I4MgV in C2/m, 120° spiral magnetic order by rev-vdW-DF2 => largest spin moment on one atom 2.549 μB, energy relative to the parallel start 3.559 meV per V atom
C13H10N4O5 in C2, under biaxial strain of -1.5% in the (010) plane by HISS (remark: doubtful) => hole mass (harmonic mean over directions) 3.618 m_e
Ga2PtSiSr in I4mm by PET-MAD-S 1.6 (machine-learned potential) (remark: without LO-TO splitting) => highest zone-center phonon frequency 315 cm⁻¹
Na3ScF6 in Fm-3m by PBEsol => formation energy -3.15 eV per atom
Ag3Hg in Pm-3m by LDA => volume 17.0 Å³ per atom
BCsF2H2 in Imm2 by LDA => calculated band gap 4.88 eV
Y2SnTe4 in Cm, at 1.5 GPa by HSE06 => mean electron effective mass 0.34 electron masses
stannite-type CuMn2InSe4 in I-42m, +1% uniaxial strain along [110] by PBEsol+DMFT => largest lasting moment of a d shell in the paramagnet 4.810 μB, largest instantaneous moment of a d shell 4.830 μB